DFT (PBE) predicts that ZrHfO4 (space group P21/m) (remark: doubtful) has a hole mass (harmonic mean over directions) of 1.239 m_e.
DFT-LDA predicts that Pb3CdS4 (space group R-3m) (+2% biaxial strain in the (0001) plane) has a hole mass (harmonic mean over directions) of 0.220 m_e, an energy relative to the unstrained cell of 5.568 meV/atom and a mean in-plane stress, positive in tension of 1.890 GPa.
DFT (PBE) gives Ca2ZrTiO6 (space group Amm2) (on the lattice of Sr2ZrTiO6) (remark: doubtful) a hole mass (harmonic mean over directions) of 1.665 m_e.
DFT (PBE) predicts that MgZn5O6 (space group P3m1) (+2% biaxial strain in the (0001) plane, other dimensions held) has a hole mass (harmonic mean over directions) of 0.559 m_e, an energy relative to the unstrained cell of 8.406 meV/atom and a mean in-plane stress, positive in tension of 5.400 GPa.
DFT (PBE) predicts that AgBiI4 (space group Imma) (+1.5% shear strain between [100] and [001]) (remark: doubtful) has a hole mass (harmonic mean over directions) of 1.286 m_e.
DFT (PBEsol) gives a free-standing 2D crystal of HfTiS4 (on the lattice of HfTiSe4) a hole mass (harmonic mean over directions) of 0.194 m_e.
rev-vdW-DF2 gives InGa3Se4 (space group P3m1) a hole mass (harmonic mean over directions) of 0.140 m_e.
DFT (PBE) predicts that GeSiN2O (space group Cc) (+3% biaxial strain in the (001) plane, other dimensions held) has a hole mass (harmonic mean over directions) of 2.536 m_e and a mean in-plane stress, positive in tension of 8.280 GPa.
DFT (PBEsol) predicts that ScCu2InO4 (space group C2/m) (-1.5% uniaxial strain along [001]) (remark: doubtful) has a hole mass (harmonic mean over directions) of 2.951 m_e.
DFT (PBE) predicts that GaAlN2 (space group P3m1) (-2.4% biaxial strain in the (0001) plane) has a hole mass (harmonic mean over directions) of 0.664 m_e, an energy relative to the unstrained cell of 18.33 meV/atom and a mean in-plane stress, positive in tension of -11.21 GPa.
r2SCAN+rVV10 gives AlB2N3 (space group R32) (at 0.5 GPa) a hole mass (harmonic mean over directions) of 0.904 m_e.
PBE+D3(BJ) gives a sheet of In4TeSe2S a hole mass (harmonic mean over directions) of 0.284 m_e.
DFT (PBE) gives Sr2MgWO6 (space group Fm-3m) (at 2 GPa) (remark: doubtful) a hole mass (harmonic mean over directions) of 1.385 m_e.
r2SCAN+D3(BJ) gives Ga3AlN4 (space group R-3m) (remark: doubtful) a hole mass (harmonic mean over directions) of 0.714 m_e.
DFT (r2SCAN) gives alpha-quartz SiO2 (space group P3121) (+2.4% biaxial strain in the (0001) plane, other dimensions held) (remark: doubtful) a hole mass (harmonic mean over directions) of 3.553 m_e.
DFT (PBEsol) predicts that LuYAl2O6 (space group P4/mmm) (at 6 GPa) has a hole mass (harmonic mean over directions) of 0.718 m_e.